Simulation summary

crystal, case, method, remark, shortest bond length Al-C [Å], longest bond length Al-C [Å], bond length Al-O (to the surface) [Å], height above the adsorbate-free surface's top heavy atom [Å]
amorphous HfO2 surface with F at an areal density of 6.7 atoms/nm², "Al atom (bonded to 3 C, and to O of the surface) of intact adsorbed AlMe3, 0.84 nm⁻² coverage", r²SCAN+rVV10, "one small patch, and a learned potential made the glass; the surface is metastable, as it has a lower form", 1.94, 2.05, 1.89, -1.2